Calculated properties

PBEsol+DMFT predicts that PdPt3Ag in C2/c, #15 has a theoretical energy band gap of 0.00 eV.
GGA-PBEsol predicts that Ni7Al in I4/mmm, #139 ((100) in-plane biaxial strain of +0.75%) has a volume of 10.7 A^3/atom.